Calculated properties

crystal	case	functional	remark	result
decomposition of adsorbed CCHC(C)O to adsorbed CHC and adsorbed CCO on the Ru(101̄1) surface	-	harmonic transition-state theory on rev-vdW-DF2	this method missed its lab check on barriers	log10 kf(200 °C) in s⁻¹ 6.0; log10 kf(300 °C) in s⁻¹ 7.4; log10 kf(400 °C) in s⁻¹ 8.3; log10 of the reverse rate coefficient in s⁻¹ per surface site at 300 °C, for unit coverages of the reacting species 2.7
the reaction Rh(hfac)(CO)2* → Rh(hfac)(CO)* + CO* on Rh(211)	hfac: hexafluoroacetylacetonate	harmonic transition-state theory on r²SCAN+rVV10//rev-vdW-DF2	the same calculation in rev-vdW-DF2 missed its lab check on barriers; the slab's lower magnetic state isn't used	log10 kf(200 °C) in s⁻¹ 12.3; log10 kf(300 °C) in s⁻¹ 12.3; log10 kf(400 °C) in s⁻¹ 12.2; log10 of the reverse rate coefficient in s⁻¹ per surface site at 300 °C, for unit coverages of the reacting species 7.8; log10 of the probability of reaction per surface impingement from the gas at 300 °C 0.0
Langmuir–Hinshelwood step cyclo[CCHCHCHCH](a) + O(a) → cyclo[CCCHCHCH](a) + OH(a) over Mo(111)	-	harmonic transition-state theory on r²SCAN+rVV10//rev-vdW-DF2	the same calculation in rev-vdW-DF2 missed its lab check on barriers	lg(kf/s⁻¹) at 200 °C, site-normalised, unit coverages 3.2; lg(kf/s⁻¹) at 300 °C, site-normalised, unit coverages 4.9; lg(kf/s⁻¹) at 400 °C, site-normalised, unit coverages 6.1; log10 of the reverse rate coefficient in s⁻¹ per surface site at 300 °C, for unit coverages of the reacting species 2.5
NH₃* + F* → NH₂* + HF* over Ir(111) at an F precoverage of 7.8 per nm²	in-plane cell area 1.03 nm²	harmonic transition-state theory on RPBE//rev-vdW-DF2	a lower path, on which other bonds change too, may exist; may be too fast, as any rise to the separated fragments isn't counted	lg(kf/s⁻¹) at 200 °C, site-normalised, unit coverages -2.5; lg(kf/s⁻¹) at 300 °C, site-normalised, unit coverages 0.3; lg(kf/s⁻¹) at 400 °C, site-normalised, unit coverages 2.3